Relaxed structures from a DFT study of the reaction SiH3Cl* → SiH2Cl* + H* on Si-terminated TaSi2(10-12) precovered with 6.5 I per nm²

They can include metastable forms and reference structures, such as a clean host or a free molecule. Learned potentials proposed many of the starting structures, and made any amorphous part.

A slab (I10Si60Ta27), relaxed in rev-vdW-DF2 with the first 45 atoms held:
97
Lattice="14.3049 0 0 -4.6427 10.6756 0 0 0 25" pbc="T T F"
Si 10.787 1.638 6
Si 6.519 2.264 6.038
Si -0.298 5.197 6
Si 9.74 5.822 6.038
Si 2.923 8.755 6
Si -1.344 9.381 6.038
Si 13.721 0.529 6.488
Si 2.636 4.087 6.488
Si 5.857 7.646 6.488
Ta 8.317 0.564 6.88
Si 4.068 1.101 6.86
Ta 11.538 4.123 6.88
Si 7.289 4.66 6.86
Ta 0.454 7.681 6.88
Si 10.509 8.218 6.86
Ta 0.257 3.004 7.31
Ta 3.478 6.563 7.31
Ta 6.698 10.121 7.31
Ta 1.67 0.107 7.74
Ta 4.891 3.665 7.74
Ta 8.112 7.224 7.74
Si 9.069 3.049 7.759
Si -2.015 6.607 7.759
Si 1.205 10.166 7.759
Si 12.182 1.921 8.132
Si 1.098 5.48 8.132
Si 4.319 9.038 8.132
Si 6.761 2.045 8.581
Si 2.493 2.671 8.62
Si 9.981 5.604 8.581
Si 5.714 6.229 8.62
Si -1.103 9.162 8.581
Si 8.935 9.788 8.62
Si 9.695 0.936 9.069
Si -1.389 4.494 9.069
Si 1.831 8.053 9.069
Si 0.042 1.508 9.442
Si 3.263 5.067 9.442
Si 6.483 8.625 9.442
Ta 4.291 0.971 9.461
Ta 7.512 4.53 9.461
Ta 10.733 8.088 9.461
Ta 10.536 3.411 9.891
Ta -0.548 6.97 9.891
Ta 2.672 10.528 9.891
Ta 11.95 0.52 10.303
Si 5.044 3.459 10.318
Si 8.281 7.01 10.305
Ta 4.083 7.635 10.306
Si -2.829 10.561 10.323
Ta 0.86 4.103 10.355
Si 8.173 2.32 10.691
Si 11.341 5.889 10.672
Si 0.297 9.405 10.703
Si 5.93 6.005 11.127
Si 1.729 6.668 11.115
Si 4.926 10.194 11.137
Si 12.808 3.082 11.179
Si 9.141 9.563 11.219
Si 2.585 2.424 11.253
Si 5.711 1.301 11.717
Si 8.884 4.905 11.715
Si -2.193 8.455 11.761
Ta 0.233 1.354 11.99
Si -0.872 5.442 12.024
Ta 6.708 8.518 11.963
Si 10.33 1.852 12.09
Ta 3.592 5.024 12.08
Si 2.535 9.024 12.059
Ta 3.324 0.188 12.385
Ta 6.519 3.801 12.411
Ta 9.731 7.355 12.428
Ta 7.959 0.802 12.82
Ta 11.085 4.375 12.789
Si 4.377 7.651 12.929
Ta 0.118 7.868 12.86
Si 12.276 0.117 12.976
Si 4.183 2.671 13.008
Si 1.229 5.074 13.036
Si 7.376 6.302 13.101
Si -3.747 9.861 13.334
Si 12.44 2.36 13.509
Si 8.779 3.134 13.517
Si -2.34 6.68 13.523
Si 0.999 10.197 13.494
Si 5.298 10.008 13.742
Si 2.332 7.024 14.001
I 0.49 2.97 14.626
I 5.233 4.969 14.716
I 3.534 1.345 15.123
I 8.704 7.023 15.192
I -1.049 7.564 15.527
I 7.053 0.272 15.552
I 10.21 3.689 15.608
I -4.176 10.167 15.916
I 5.853 9.615 16.206
I 2.574 6.673 16.503
